Computed values

| Crystal | Symmetry | Functional | Average distance from Se to its 2 nearest neighbors [Å] | Average distance from S to its 2 nearest neighbors [Å] |
|---|---|---|---|---|
| Ge3SeS5 | C2, #5 | GGA-PBE | 2.391 | 2.250 |